crystal; system; functional; remark; energy relative to AbC AccA stacking [meV per unit cell]; van der Waals gap (distance between facing atomic planes) [angstrom]
a bilayer of GaSe-type GaInSe2 (Se-In-Ga-Se from the bottom) on ZrSe2 in AbC CbbC stacking; sites lettered from the bottom, anions in capitals, strained to a common lattice; optB86b-vdW; "not checked against measurements; sensitive to the choice of valence shells"; 78.09; 3.627